First-principles data

DFT (r2SCAN) gives an O atom (bonded to 1 In, 1 Ga and 1 Zn; 2.55 Å from the defect) at interstitial H (charge -1; as H on metal; nearest metals Zn at 1.6 Å, Ga at 1.9 Å, Zn at 2.7 Å, Zn at 3.0 Å and Zn at 3.6 Å) in non-crystalline InGaZnO4 (remark: not checked against measurements; a learned potential made the glass; usually not the lowest form at this charge; without the cell's charged background, about 0.2 eV higher per unit of positive charge; with the core hole its sign may differ) an initial-state ΔBE(O 1s) vs. the O mean in the defect-free film of -0.25 eV and an initial-state ΔBE(O 1s) vs. the same atom without the defect of -0.25 eV.